DFT results

We ran DD-PBE0 on HSE06 geometries on substitutional N on the C site adjacent to an interstitial F atom in 4H-SiC (4H polytype, charge +1, spin 1/2, on the quasi-cubic site of C, about Cs symmetry, nucleus: C with 4 Si at 1.87 to 1.91 Å, 2.55 Å from the atom with the most spin, mean of 2 alike) (remark: this charge is never the stable one) and found that its isotropic ¹³C hyperfine coupling a is 23.1 MHz, its axial ¹³C hyperfine coupling b (A∥ = a + 2b) is 8.46 MHz and its net spin on the atom (in its Voronoi cell) is 0.075 electrons.